LDA+U predicts that monoclinic Mg3 Se2 Te2 Zn1 (No. 5) (remark: doubtful: it includes the strain energy of another functional's geometry) has an energy of mixing from Zn2SeTe and Mg2SeTe in the I-42d structure of 9.854 meV/atom.